Calculated properties

| crystal | symmetry | case | functional | remark | result |
|---|---|---|---|---|---|
| beta-Ga2O3 | C2/m | Hf on Ga's site next to interstitial H, in its lowest form at each charge | HSE06 | the pair may not be bound; not checked against measurements | transition level above valence band (+2/0) 3.85 eV; pressure coefficient of the transition level's height above the valence band (+2/0) 2 meV/GPa; pressure coefficient of the transition level's depth below the conduction band (+2/0) 44 meV/GPa |
| 4H-SiC | P63mc | B on C's site next to Ga on Si's site, in its lowest form at each charge | DD-r2SCAN | not checked against measurements | transition level above valence band (0/-1) 1.14 eV; pressure coefficient of the transition level's height above the valence band (0/-1) 1 meV/GPa; pressure coefficient of the transition level's depth below the conduction band (0/-1) 2 meV/GPa |
| MgZn₇Se₈ | F4̄3m | Cu atom occupying a Mg lattice site, alloy with an ordered atomic arrangement | HSE06 | less sure for a partly filled d or f shell; the host's gap may be too narrow; this method missed its lab check | transition level above valence band (0/-1) 0.86 eV; transition level below conduction band (0/-1) 1.63 eV |
| diamond cubic Si | Fd3̄m | Te–Zn defect pair (Te_Si–Zn_Si), most stable geometry for each charge state | r2SCAN | one charge would lose its carrier to a band | transition level above valence band (+1/0) -0.11 eV; pressure coefficient of the transition level's height above the valence band (+1/0) -5 meV/GPa; pressure coefficient of the transition level's depth below the conduction band (+1/0) -13 meV/GPa |
| alpha-quartz SiO2 | P3221 | Zr on Si's site next to interstitial H, in its lowest form at each charge | HSE06 | not checked against measurements | transition level above valence band (+1/-1) 4.88 eV; pressure coefficient of the transition level's height above the valence band (+1/-1) 32 meV/GPa; pressure coefficient of the transition level's depth below the conduction band (+1/-1) 73 meV/GPa |
| ferroelectric orthorhombic HfO₂ | - | Sr atom occupying a Hf lattice site, M_tot = 1 μ_B at q = -1, M_tot = 0 μ_B at q = -2 | DD-r2SCAN | one charge is never the lowest (negative U) | transition level above valence band (-1/-2) 1.50 eV; transition level below conduction band (-1/-2) 5.37 eV |
| adjacent Fe_W–O_Se complex in free-standing monolayer 2H-WSe₂ | - | - | r2SCAN+rVV10 | such values missed their lab check | transition level above valence band (+1/0) 0.14 eV; transition level below conduction band (+1/0) 1.56 eV; transition level relative to the vacuum level (+1/0) -5.21 eV; transition level above valence band (0/-1) 1.00 eV; transition level below conduction band (0/-1) 0.71 eV; transition level relative to the vacuum level (0/-1) -4.35 eV |
| InAlP₂ | P4̄m2 | Zr atom occupying an In lattice site | DD-RSH-CAM | less sure for a partly filled d or f shell; a lower state may be missing; this method missed its lab check | transition level above valence band (+1/0) 1.55 eV; transition level below conduction band (+1/0) 0.83 eV |
| rock salt PbSe | Fm3̄m | interstitial Ru atom | HSE06 | a lower state may be missing; spin-orbit coupling matters here, and is left out; less sure for a partly filled d or f shell; a charge may not be stable; this method missed its lab check | transition level above valence band (+3/+2) 0.02 eV; transition level below conduction band (+3/+2) 0.70 eV; transition level above valence band (+2/+1) 0.19 eV; transition level below conduction band (+2/+1) 0.53 eV |
| B3 AlAs | - | O–Si defect pair (O_As–Si_Al), most stable geometry for each charge state | DD-r2SCAN | not checked against measurements | transition level above valence band (+1/0) 0.82 eV; pressure coefficient of the transition level's height above the valence band (+1/0) -17 meV/GPa; pressure coefficient of the transition level's depth below the conduction band (+1/0) -2 meV/GPa |
| Zr_i in amorphous HfO₂ | - | most stable site in each amorphous cell, cell-averaged | PBEsol on r2SCAN geometries | not checked against measurements; a learned potential made the glass; charge or spin leaves the guest in some cells; this method may prefer other sites | transition level above valence band (+4/+3) 2.92 eV; transition level above valence band (+1/0) 3.41 eV |
| wurtzite ZnO | P63mc | Au on Zn's site, net spin 0 μB at charge +1 and 1 μB at charge 0 | r2SCAN | this method missed its lab check | transition level above valence band (+1/0) 0.05 eV; transition level below conduction band (+1/0) 1.20 eV |
| InAl3As4 | P-43m | Ca on Al's site, an ordered alloy | r2SCAN with HSE06 band edges + a polaron self-interaction correction | not converged with the cell's size; may be too deep; this method missed its lab check | transition level above valence band (0/-1) 0.38 eV; transition level below conduction band (0/-1) 1.77 eV |
| HfSiO4 | I41/amd | Ru on Si's site | DD-RSH-CAM | less sure for a partly filled d or f shell | transition level above valence band (+2/+1) 2.11 eV; transition level below conduction band (+2/+1) 6.79 eV; transition level above valence band (-1/-2) 6.28 eV; transition level below conduction band (-1/-2) 2.61 eV; transition level above valence band (-2/-3) 7.21 eV; transition level below conduction band (-2/-3) 1.69 eV |
| wurtzite GaN | - | Al–vacancy defect pair (Al_Ga–Va_N), M_tot = 1 μ_B at q = +2, M_tot = 0 μ_B at q = +1 | r2SCAN | one charge is never the lowest (negative U); the pair isn't bound at some charges; one charge would lose its carrier to a band; this method missed its lab check | transition level above valence band (+2/+1) -0.07 eV; transition level below conduction band (+2/+1) 2.44 eV |
| monoclinic As2Se3 | P21/c | interstitial Mn | r2SCAN+rVV10 with HSE06 band edges | a lower state may be missing; less sure for a partly filled d or f shell; a charge may not be stable | transition level above valence band (-1/-2) 1.71 eV; transition level below conduction band (-1/-2) 0.29 eV |